{"compound": "α-cristobalite SiO2(101) with 4.9 single silanols per nm²", "system": "etch step (*O)2SiF2 + NH3(g) → (*O)SiF2(NH2) + *OH (NH3 breaking the Si-O back bond; once the site has reacted with 1 HF), 1.63 nm² cell", "method": "r²SCAN+rVV10", "Si-N distance at the transition state (a bond that the reaction forms) [Å]": 1.78, "O-H distance at the transition state (a bond that the reaction forms) [Å]": 1.16, "N-H distance at the transition state (a bond that the reaction breaks) [Å]": 1.36, "Si-O distance at the transition state (a bond that the reaction breaks) [Å]": 2.03, "lower bound on the transition state's imaginary frequency [cm-1]": 948}
{"compound": "a-InGaZnO4 model prepared by cooling at 270 K/ps", "system": "O atom (bonded to 2 In, 1 Ga and 1 Zn at 1.94 to 2.24 Å), pristine, quenched model 3", "method": "DFT (r2SCAN)", "remark": "such values missed their lab check; a learned potential made the glass", "quadrupole coupling C_Q of ¹⁷O [MHz]": -1.57, "field-gradient asymmetry η": 0.88}
{"compound": "0.5 ML O(3-fold hollow)/Mo(110)-(2×1)", "system": "Hf atom (bonded to 4 F, and to 2 O of the surface) of intact adsorbed HfF4, surface coverage 0.89 nm⁻²", "method": "r²SCAN+rVV10", "shortest bond length Hf-F [Å]": 1.89, "longest bond length Hf-F [Å]": 2.04, "shortest bond length Hf-O (to the surface) [Å]": 2.24, "longest bond length Hf-O (to the surface) [Å]": 2.27, "height above the adsorbate-free surface's top heavy atom [Å]": 1.8}
{"compound": "the gas-phase ion-pair formation e⁻ + SnBr2I → SnBr2⁺ + I⁻ + e⁻", "method": "r²SCAN-D4//ωB97X-D3(BJ)", "remark": "not checked against measurements", "thermochemical threshold energy at 0 K [eV]": 7.39}
{"compound": "Si(100)-(2×1) surface with every surface dimer terminated by one H per atom", "system": "etch step (*Si)SiF3 + HF(g) → *SiH + SiF4(g) (HF breaking the last Si-Si back bond; once the site has reacted with 2 HF), lateral cell area of 1.18 nm²", "method": "r²SCAN+rVV10", "remark": "this method missed its lab check on barriers", "activation barrier (from the adsorbed state) [eV]": 1.45, "transition-state energy (relative to the separated reactants) [eV]": 1.18, "reverse barrier (from the adsorbed products) [eV]": 2.96, "overall barrier (largest rise from any state to a later one, desorption included) [eV]": 1.45}
{"compound": "monoclinic HfO2", "system": "nitrogen atom occupying an oxygen lattice site, charge +2, spin 1/2, on the O site with 3 Hf at a mean 2.08 Å, about C1 symmetry, nucleus: O with 3 Hf at 2.05 to 2.11 Å, 2.71 Å from the atom with the most spin", "method": "PBEsol on HSE06 geometries", "isotropic ¹⁷O hyperfine coupling a [MHz]": -7.91, "axial ¹⁷O hyperfine coupling b (A∥ = a + 2b) [MHz]": -6.43, "quadrupole coupling eQVzz/h of ¹⁷O [MHz]": -0.71, "net spin on the atom (in its Voronoi cell) [electrons]": 0.040}
{"compound": "clean (0001) facet of Ru", "system": "reaction Ru(EtCp)(dmpd) → C14H19Ru* + H* (by C-H scission; Ru(EtCp)(dmpd) = (2,4-dimethylpentadienyl)(ethylcyclopentadienyl)ruthenium) at a full inhibitor layer of trimethoxy(propyl)silane (bound by Si(nPr)(OMe)3 → SiC6H15O3* + ½ H2; 1.9 per nm²), less one molecule per cell,, lateral cell area: 1.57 nm²", "method": "r²SCAN+rVV10", "reacting C-H distance at the transition state [Å]": 1.48, "reacting H-Ru distance at the transition state [Å]": 1.70, "reacting C-Ru distance at the transition state [Å]": 2.14}
{"compound": "amorphous Al2O3 with 7.2 OH per nm²", "system": "reaction [C5H7O2]* + Mo(NtBu)2(NMe2)2 → NMe2* + [C5H7O2]Mo(NtBu)2(NMe2)* (Mo(NtBu)2(NMe2)2 = bis(tert-butylimido)bis(dimethylamido)molybdenum) at a full inhibitor layer of acetylacetone (enol) (bound by Hacac + OH* → C5H7O2* + H2O; 3.6 per nm²), less one molecule per cell,, 1.11 nm² cell", "method": "rev-vdW-DF2//r²SCAN+rVV10", "remark": "not checked against measurements; a lower path may exist; one patch of a glass that a learned potential made; the slab has a lower form", "transition-state energy (relative to the separated reactants) [eV]": 1.84}
{"compound": "amorphous GeS2 network", "system": "reaction Ge-S + H2O → Ge-OH + H-S of one molecule with one Ge-S bond, reacted configuration for one typical 2.22 Å bond, starting first shell of attacked Ge: 4 S, of departing S: 2 Ge, starting angle at S 100°", "method": "r²SCAN+rVV10", "remark": "a learned potential made the glass", "distance from the attacked Ge to the leaving S [Å]": 3.93, "distance from the attacked Ge to the molecule's O [Å]": 1.79, "distance from the molecule's O to the transferred H [Å]": 1.60, "distance from the leaving S to the transferred H [Å]": 1.38}
{"compound": "single PtSe2 sheet on a polar monolayer Ga2S3 substrate of the α-In2Se3 structure type", "system": "1×1 PtSe2 on the tetrahedral side of a 1×1 polar layer strained to match, P toward PtSe2", "method": "HSE06 on r²SCAN+rVV10 geometries", "remark": "not checked against measurements", "theoretical band gap [eV]": 1.97}
{"compound": "non-crystalline In–Ga–Zn oxide with [In]:[Ga]:[Zn] = 4:1:1", "system": "O atom (bonded to 3 In and 1 Ga; 3.22 Å from the defect) at an O vacancy (charge 0; the missing O was bonded to 3 In and 1 Zn; nearest metals In at 1.7 Å, In at 2.1 Å, Zn at 2.3 Å, In at 2.4 Å and Zn at 3.3 Å)", "method": "LAK on r²SCAN geometries", "remark": "such values missed their lab check; a learned potential made the glass; it may ionize in a larger cell", "quadrupole coupling C_Q of ¹⁷O [MHz]": 1.80}
{"compound": "wurtzite AlN alloyed with Lu at 33.3% of the cation sites", "system": "fully relaxed, single Al32Lu16N48 SQS, single domain", "method": "DFT (r2SCAN)", "remark": "the same calculation in r2SCAN+rVV10 missed its lab check", "piezoelectric constant d33 [pm/V]": 16.2, "piezoelectric constant d31 [pm/V]": -6.5, "piezoelectric constant d15 [pm/V]": -3.3, "piezoelectric constant d33,f of a clamped film (along c) [pm/V]": 9.11}